First-principles data

Formula; Space group; System; Method; Remark; Result; measured
(001)-oriented sodalite-type magnesium monoxide surface; -; 6.6 Å film; HSEsol; -; computed smallest direct gap 1.655 eV; bulk MgO (magnesia, Fm-3m): band gap 7.8 eV
(112̄0)-oriented Mn₂IrCoGe₂ surface; P6̄m2; 8.3 Å film; DFT-PBEsol; -; work function 4.82 eV; -
B1 lead sulphide; -; -; DFT-r2SCAN; -; bulk modulus 60 GPa; bulk modulus 62 GPa (298 K, adiabatic)
Ir₂Ni; -; slab model of the (0001) surface, about 13 Å thick ({111} on the underlying cubic axes); DFT-PBEsol; -; net moment 0.23 μB per atom; -
Ti₃CrN₄; P4/mmm; -; DFT-r2SCAN; -; "lattice constant a 2.987 Å; lattice constant c 8.433 Å"; -
ScGaAlN3; P3m1; neutral Ga-on-Al antisite, 24-atom cell; DFT-PBE; -; "mean outward shift of the defect site's first shell of neighbours 0.038 Å; largest shift of a host atom 0.039 Å"; -
rutile GeO2; P42/mnm; (001) surface, 5.8 Å film; DFT-r2SCAN; -; ionization potential 8.53 eV; -
Ta₂VNbO₁₀; Amm2; -; SCAN; doubtful; hole mass (harmonic mean over directions) 2.905 m_e; -
CaAlSi; -; (11-20) film, about 10 Å thick (on the ordered crystal's own axes), with Ba for the outermost Ca; MS2; -; density of states within about 0.2 eV of the Fermi level 0.445 states/eV per atom; -
Zr₂TiPdSi₄; Pm; -; rSCAN; -; energy of formation -0.65 eV per atom; -
3R-WS2; R3m; sheet, 3 layers; HSE06@PBE; doubtful; electron affinity 3.69 eV; -
W₄Ag; I4/mmm; -; DFT-PBEsol; -; lowest optical phonon at the zone centre (negative if imaginary) 95.64 cm⁻¹; -
SnSTe; P3m1; sheet, 2 layers; r²SCAN+D3(BJ); -; work function 5.02 eV; -
(110)-oriented KHg₂ surface; Imma; 11.2 Å film; revPBE; -; computed band gap 0.00 eV; bulk KHg2 (Imma): band gap 0 eV (a metal, no gap)
KLiAu2S2; Amm2; (010) surface, 8.8 Å film; HSE06@PBE; doubtful: the cells may differ in a second way, such as a distortion that only some of them made, so their differences needn't come from the stated change; computed band gap 2.85 eV; -
TaNbC₂; P4/mmm; -; DFT-PBEsol; -; density of states within about 0.4 eV of the Fermi level 0.337 states/eV per atom; -
chalcopyrite CdSnAs2; I-42d; (110) surface, 8.6 Å film; DFT-r2SCAN; -; electron affinity 4.30 eV; CdSnAs2 (I-42d): electron affinity 4.9 eV
W₂Mo₂S₇Se; P3m1; phosphorus-on-sulfur substitution (site 2 of 7), 1 in 28; MACE-MPA-0+D3(BJ) (machine-learned potential); -; substitution energy 1.53 eV; -
(110)-oriented CsCl-type LiAg surface; -; 8.8 Å film; PBE+D3; doubtful; density of states within about 0.2 eV of the Fermi level 0.312 states/eV per atom; -
Cd₃Be₃S₅Se; P3m1; neutral vacancy on the cadmium sublattice (site 2 of 3), 36-atom cell, from the pure elements; PET-OMat-S (machine-learned potential); -; defect formation energy 2.80 eV; -
Pb5S2Se3; C2/m; neutral S vacancy, 30-atom cell, from the pure elements; rSCAN; doubtful: it includes the strain energy of another functional's geometry; defect formation energy 2.34 eV; -
HfZrCu₂Si₄; P4mm; -; PET-MAD-S 1.6 (machine-learned potential); -; volume 15.2 Å³ per atom; -
AgMnPO4; P-1; -; DFT-PBE; -; energy of formation -1.62 eV per atom; -
HfSSe; P3m1; neutral S vacancy, under +1% of biaxial strain in the (0001) plane, 27-atom cell, from the pure elements; DFT-PBE; doubtful: it includes the strain energy of another functional's geometry; defect formation energy 3.81 eV; -